First-principles data

According to rev-vdW-DF2//r2SCAN+rVV10, the reaction Ru(chd)(CO)3 → Ru(chd)(CO)2* + CO* (Ru(chd)(CO)3 = tricarbonyl(1,3-cyclohexadiene)ruthenium) at a full inhibitor layer of ethanol (bound by EtOH → C2H5O* + ½ H2; 5.7 per nm²), less one molecule per cell, on clean Ru(0001) (1.57 nm² periodic slab model) (remark: not checked against measurements; the inhibitors move aside, over an unknown barrier; the top may be a constrained point on the way into the layer) has an E$_{TS}$ relative to the separated reactants of 0.65 eV and an inhibitor-induced shift in transition-state energy (inhibited minus uninhibited surface, each at its best site) of 4.09 eV.

At the optB88-vdW//r2SCAN+rVV10 level, the reaction [C5H7O2]* + RuCp2 → C5H5* + [C5H7O2]Ru(C5H5)* (RuCp2 = bis(cyclopentadienyl)ruthenium) at a full inhibitor layer of acetylacetone (enol) (bound by Hacac → C5H7O2* + ½ H2; 3.4 per nm²) on pristine TiN(100) (1.78 nm² periodic slab model) (remark: not checked against measurements; from a constrained structure, not a true saddle) shows an E$_{TS}$ relative to the separated reactants of 5.42 eV and an activation energy from the adsorbed state of 6.14 eV.

According to r2SCAN+rVV10, the reaction acetone → C3H5O* + H* (by C-H scission) on clean W(110) (1.13 nm² periodic slab model) (remark: this method missed its lab check on barriers) has an E$_{TS}$ relative to the separated reactants of -1.80 eV.

At the ωB97M-V//r2SCAN+rVV10 level, the reaction Ru(chd)(CO)3 → Ru(chd)(CO)2* + CO (Ru(chd)(CO)3 = tricarbonyl(1,3-cyclohexadiene)ruthenium) at a full inhibitor layer of bis(dimethylamino)dimethylsilane (bound by SiMe2(NMe2)2 + H* → SiC4H12N* + C2H7N; 0.7 per nm²) on methylated amorphous SiO2 (a model of SiOCH), with 2.8 Si-CH3 and 1.4 OH per nm² (1.45 nm² cell) (remark: not checked against measurements; a spectator ligand has slipped on or left its metal; from a constrained structure, not a true saddle; one patch of a glass that a learned potential made; the constraint may raise the top; the slab may have a lower form; the true top may be higher) shows an E$_{TS}$ relative to the separated reactants of 1.49 eV, an activation energy from the adsorbed state of 2.19 eV and an inhibitor-induced shift in transition-state energy (inhibited minus uninhibited surface, each at its best site) of 0.59 eV.

According to r2SCAN+rVV10, the reaction O-H* + SiCl4 → O-SiCl3* + HCl on amorphous Al2O3 with 7.2 OH per nm² (1.11 nm² cell) (remark: this method missed its lab check on barriers; a higher saddle may lie on the way; one patch of a glass that a learned potential made; other bonds change too; the slab has a lower form) has an E$_{TS}$ relative to the separated reactants of -0.72 eV.

According to rev-vdW-DF2//r2SCAN+rVV10, the reaction [C4H7O]* + Mo(CO)6 → [C4H7O]Mo(CO)5* + CO at a full inhibitor layer of butanal (bound by butanal → C4H7O* + ½ H2; 5.9 per nm²), less one molecule per cell, on clean Mo(110) (1.54 nm² periodic slab model) (remark: not checked against measurements; a higher saddle may lie on the way; an unconfirmed saddle) has an E$_{TS}$ relative to the separated reactants of 2.41 eV and an activation energy from the adsorbed state of 2.73 eV.

According to r2SCAN+rVV10, the reaction O-[C6H15Si]* + HfCp(NMe2)3 → O-Hf(C5H5)(NMe2)2* + [C6H15Si]NMe2 (HfCp(NMe2)3 = (cyclopentadienyl)tris(dimethylamido)hafnium) at a full inhibitor layer of butyl(dimethylamino)dimethylsilane (bound by SiMe2(nBu)(NMe2) + H* → SiC6H15* + C2H7N; 2.5 per nm²), less one molecule per cell, on amorphous HfO$_2$ with 6.7×10¹⁴ OH/cm² (1.19 nm² periodic slab model) (remark: not checked against measurements; from a constrained structure, not a true saddle; one patch of a glass that a learned potential made) has an E$_{TS}$ relative to the separated reactants of 2.70 eV and an activation energy from the adsorbed state of 3.66 eV.

According to HSE06-D3(BJ)//r2SCAN+rVV10, the reaction [C2H3O2]* + Hf(NMe2)4 → NMe2* + [C2H3O2]Hf(NMe2)3 (Hf(NMe2)4 = tetrakis(dimethylamido)hafnium) at a full inhibitor layer of acetic acid (bound by AcOH + NH2* → C2H3O2* + NH3; 4.3 per nm²) on a-Si$_3$N$_4$ with an areal density of 4.3 per nm² for NH$_2$ and 4.3 per nm² for NH (1.16 nm² periodic slab model) (remark: not checked against measurements; an unconfirmed saddle; its edge-sharing tetrahedra may be unusually reactive; one patch of a glass that a learned potential made; the slab has a lower form) has an E$_{TS}$ relative to the separated reactants of 1.01 eV and an activation energy from the adsorbed state of 1.84 eV.

According to HSE06-D3(BJ)//r2SCAN+rVV10, the reaction SiCl3CH3(g) → SiCl2CH3* + Cl* (dissociative adsorption) at two neighbouring atoms of a step's edge (bare Si and bare Si) on otherwise H-terminated 4H-SiC(000-1) with bilayer steps (2.62 nm² simulation cell) (remark: r2SCAN+rVV10 missed its lab check on barriers; a barrierless path may exist; a higher saddle may lie on the way; a spin crossing wasn't calculated; a structure isn't fully relaxed; its electronic state is in doubt) has an E$_{TS}$ relative to separated reactants of -0.25 eV.

According to optB88-vdW//r2SCAN+rVV10, the reaction Ru(EtCp)2 → C14H17Ru* + H* (by C-H scission; Ru(EtCp)2 = bis(ethylcyclopentadienyl)ruthenium) at a full inhibitor layer of pivalic acid (bound by tBuCOOH → C5H9O2* + ½ H2; 3.4 per nm²), less one molecule per cell, on clean Cu(111) (1.48 nm² periodic slab model) (remark: not checked against measurements; the inhibitors move aside, over an unknown barrier) has an E$_{TS}$ relative to the separated reactants of 0.48 eV, an activation energy from the adsorbed state of 1.28 eV, an inhibitor-induced shift in transition-state energy (inhibited minus uninhibited surface, each at its best site) of 0.31 eV and an E(adsorbed products) − E(separated reactants) of -0.19 eV.

According to r2SCAN+rVV10, the reaction Si-O + HCl → Si-Cl + H-O of one molecule with one Si-O bond in amorphous organosilicate dielectric (SiCOH) averaging 0.67 methyl groups per silicon atom (simulated as Si$_{27}$C$_{18}$O$_{45}$H$_{54}$) (one bond chosen for a low TS, 1.65 Å long, coordination 3 O + 1 C at the attacked Si and 2 Si at the leaving O, angle at that O 127°) (remark: barely checked against measurements; the glass is a bond-switching model; probably about 0.2 eV too low, to judge by coupled cluster on molecules) has a relative TS energy ΔE$_{TS}$ (w.r.t. the gas-phase reactant and guest-free glass) of 0.74 eV and a transition-state energy above the molecule's lowest state beside the bond of 0.98 eV.